Calculated properties

HSE06 predicts that a two-dimensional (2D) nanosheet of magnesium alanate (space group P-3m1, #164) (layer count 1) has a theoretical smallest direct gap of 6.164 eV.